Simulation summary

crystal; system; functional; bond length from Cr to the ligand's carboxyl O [Å]; shortest bond length from Cr to water [Å]; longest bond length from Cr to water [Å]
aqueous [Cr(C3H2O4)(H2O)4]⁺; "octahedral, quartet, ligand bound by 2 carboxyl O; ligand, in any protonation state: malonate"; B3LYP-D4/C-PCM with no outer waters; 1.910; 2.022; 2.054